Computed values

Task: estimate the r2SCAN+SOC result for triclinic Bi2S6SbSc (space group P1, No. 1) (remark: doubtful: it includes the strain energy of another functional's geometry).
Answer: energy of mixing from ScBi3S6 and ScSb3S6 in the R-3 structure 0.936 meV/atom